First-principles data

1. SiBr3CH3* on Si-terminated HfSi(210) (cell axes b < c < a): optB88-vdW//rev-vdW-DF2 (remark: the same calculation in rev-vdW-DF2 missed its lab check on binding energies) harmonic Gibbs free energy of adsorption at 10 Pa and 200 °C 0.32 eV, harmonic Gibbs free energy of adsorption at 10 Pa and 300 °C 0.57 eV, harmonic Gibbs free energy of adsorption at 10 Pa and 400 °C 0.83 eV
2. Al/Ru-terminated RuAl(110) with adsorbed Al(CH3)2Cl: rev-vdW-DF2 (remark: this method missed its lab check on binding energies; some starts fell apart, so it may be short-lived) harmonic Gibbs free energy of adsorption at 10 Pa and 200 °C -0.56 eV, harmonic Gibbs free energy of adsorption at 10 Pa and 300 °C -0.29 eV, harmonic Gibbs free energy of adsorption at 10 Pa and 400 °C -0.02 eV